First-principles data

With DFT (LDA), we obtain for a sheet of At2 Pb1 (two layers, turned 180°, At over At) an E_vac − E_VBM of 6.0 eV.

With PBE0@PBE, we obtain for a sheet of Hf1 S1 Se1 (two layers, parallel, Se over Hf) (remark: doubtful) an E_vac − E_VBM of 6.6 eV.